Simulation summary

A Si dangling bond (backed by two Si and one Ge, a model of the Pb1 centre) near the interface of SiO2 on Si0.75Ge0.25(001) strained to Si (1.0 Å into the Si0.75Ge0.25 from interface 1, total charge +1, reaction: Si-F → bare Si + F in a nearby bond) was studied in DFT (r2SCAN) (remark: one path at one site in one model; the bonds that change differ from those named; the products have a lower arrangement; not checked against measurements), where its product-state energy relative to the isolated neutral passivated site and a hole at the top of the Si0.75Ge0.25 valence band equals 2.39 eV.